Computed values

- tetragonal Y4Ge (#139): r2SCAN ΔEf -0.20 eV atom⁻¹
- Be2SiC2 (P-4m2): HSE06 computed Eg^dir 1.79 eV
- monoclinic FeTaO4 (#12): r²SCAN+U+rVV10 volumetric mass density 6.55 g/cm3, formation energy ΔEcp relative to the most competing phases 30 meV atom⁻¹
- LaCu3Sb2 (P21/m): r²SCAN+rVV10 volumetric mass density 7.83 g/cm3, formation energy ΔEcp relative to the most competing phases 16 meV atom⁻¹, crystal binding energy relative to isolated atoms 4.25 eV atom⁻¹, density of states at the Fermi level 0.28 per eV per atom
- triclinic V3In2Sn5 (#2): r2SCAN atomic volume 21.9 Å^3/atom
- orthorhombic NiMnTi2N4 (#65): r2SCAN atomic volume 9.3 Å^3/atom
- hexagonal CaCO3 (#194): DD-r²SCANH excess of the smallest direct bandgap over the fundamental bandgap at the DD-r2SCANH level 0.00 eV
- monoclinic Y2Pt3Si (#7): r2SCAN ΔEf -1.28 eV atom⁻¹
- Mg3Sb4S9 (C2/m), (110) surface: r²SCAN+rVV10 surface energy per unit area 0.48 J/m²
- monoclinic Ag3BiCl7 (#8): HSE06 computed energy band gap 0.56 eV
- tetragonal Bi2O3 (#77): DD-r²SCANH with spin-orbit coupling excess of the smallest direct bandgap over the fundamental bandgap at the DD-r2SCANH level 0.46 eV
- monoclinic BeMnF6 (#9): r²SCAN+U computed Eg^dir 2.97 eV
- MnCuZnP2 (Cm): r²SCAN+rVV10 volumetric mass density 5.26 g/cm3, formation energy ΔEcp relative to the most competing phases 85 meV atom⁻¹, crystal binding energy relative to isolated atoms 3.55 eV atom⁻¹, density of states at the Fermi level 0.19 per eV per atom
- monoclinic CuSnOF7 (#14): r²SCAN+rVV10 (remark: the magnetic order is undecided) total magnetic moment per atom 0.08 Bohr magnetons per atom
- cubic Li15PdTe8 (#216): r2SCAN atomic volume 22.7 Å^3/atom
- orthorhombic Sc2NbO5 (#63): r2SCAN ΔEf -3.39 eV atom⁻¹
- monoclinic GaHfN (#6): r2SCAN atomic volume 14.0 Å^3/atom
- tetragonal AlRuO3 (#139): r2SCAN total magnetic moment per atom 0.00 Bohr magnetons per atom
- monoclinic LaSc3Si3 (#9): r2SCAN atomic volume 21.2 Å^3/atom
- cubic Cs2AgAu (#225): r2SCAN atomic volume 41.1 Å^3/atom
- cubic ThUTc4 (#216): r2SCAN ΔEf 0.00 eV atom⁻¹
- rhombohedral Tl2SrAs2O7 (#166): r2SCAN volumetric mass density 5.19 g/cm3, formation energy ΔEcp relative to the most competing phases 85 meV atom⁻¹, crystal binding energy relative to isolated atoms 4.26 eV atom⁻¹
- BiNbO4 (P213): r2SCAN ΔEf -2.20 eV atom⁻¹
- hexagonal Nb5B3 (#194): r2SCAN total magnetic moment per atom 0.00 Bohr magnetons per atom